Q: What does DFT-r2SCAN give for monoclinic Ti5BaO11 (P2_1/c)?
A: The rigidity modulus is 71.4 GPa, the tensile modulus is 183 GPa, the Poisson's ratio is 0.28, the mass per unit volume is 4.55 g cm⁻³, the modulus of hydrostatic compression is 139 GPa and the universal anisotropy is 0.21.
Experimentally, it has a density of 4.58 g/cm³ (monoclinic, X-ray density, X-ray diffraction).

Task: estimate the r²SCAN+rVV10 result for tetragonal GaNi5Se2 (I4/mmm).
Answer: rigidity modulus 38.3 GPa, tensile modulus 94.3 GPa, Poisson's ratio 0.23, mass per unit volume 7.49 g cm⁻³, modulus of hydrostatic compression 52.4 GPa and universal anisotropy 2.0

Task: estimate the DFT-r2SCAN result for orthorhombic CuIr2Y2 (Immm).
Answer: rigidity modulus 41.3 GPa, tensile modulus 112 GPa, Poisson's ratio 0.36, mass per unit volume 10.7 g cm⁻³, modulus of hydrostatic compression 131 GPa and universal anisotropy 0.47

Q: What does r²SCAN+U give for orthorhombic BaMn3P3O12 (Imma)?
A: The rigidity modulus is 45.3 GPa, the tensile modulus is 119 GPa, the Poisson's ratio is 0.31, the mass per unit volume is 3.98 g cm⁻³, the modulus of hydrostatic compression is 103 GPa and the universal anisotropy is 0.28.